Calculated properties

With r²SCAN ΔSCF on r²SCAN+rVV10 geometries, we obtain for a surface Ru atom (bonded to 6 Al and 4 Ru, and to N and Al of the adsorbate; 0.2 Å above the adsorbate-free surface's top heavy atom; one of 2 alike) beside intact adsorbed Al(NMe2)3 on bare RuAl(110) surface (adsorption density 1.00 nm⁻²) (remark: its lab check passed, but had no case like this) a Ru 3d5/2 chemical shift referenced to the substrate's own Ru 3d5/2 line of 0.29 eV, an initial-state contribution to the Ru 3d5/2 core-level shift relative to the substrate peak of 0.35 eV and a final-state component of the Ru 3d5/2 CLS (referenced to the substrate line) of -0.06 eV.